Calculations on a F vacancy defect (VF) in rhombohedral YOF in R-3m, no. 166 with DD-RSH-CAM (remark: further charges may be stable) yield an ε(0/+1) − Ev of 6.50 eV, an Ec − ε(0/+1) of 2.03 eV, an ε(−1/0) − Ev of 6.91 eV and an Ec − ε(−1/0) of 1.62 eV.
With HSE06, we obtain for a Si vacancy defect (VSi) in BiSiTe3 in P-31m, no. 162 an ε(−3/−2) − Ev of 1.08 eV and an Ec − ε(−3/−2) of 0.10 eV.
With r²SCAN+U, we obtain for an alpha-MnF4(101) slab (top layer 2 F (out of 3 F), then F, F (out of 3 F) and Mn) a theoretical electronic band gap of the surface of 1.67 eV.
Calculations on a Ta-on-Lu antisite defect (TaLu) in M'-TaLuO4 in P2/c, no. 13 with DD-RSH-CAM yield an ε(+1/+2) − Ev of 4.60 eV, an Ec − ε(+1/+2) of 2.35 eV, an ε(0/+1) − Ev of 5.57 eV, an Ec − ε(0/+1) of 1.38 eV, an ε(−1/0) − Ev of 5.89 eV and an Ec − ε(−1/0) of 1.06 eV.